| Compound | System | Functional | Remark | Core-level C 1s binding-energy shift (relative to C bonded to H and 2 C in gaseous aniline, 1.39 and 1.39 Å from its heavy neighbours) [eV] | Initial-state part of the C 1s shift (relative to C bonded to H and 2 C in gaseous aniline, 1.39 and 1.39 Å from its heavy neighbours) [eV] | Final-state (screening) part of the C 1s shift (relative to C bonded to H and 2 C in gaseous aniline, 1.39 and 1.39 Å from its heavy neighbours) [eV] |
|---|---|---|---|---|---|---|
| α-cristobalite SiO2(101) with 4.9 single silanols per nm² | C atom (in a molecule with no bond to the surface; bonded to H and 2 C; one of 5 alike) of intact adsorbed aniline, coverage 0.61 per nm² | r2SCAN ΔSCF on r2SCAN+rVV10 geometries | not checked against measurements | 0.15 | 0.81 | -0.66 |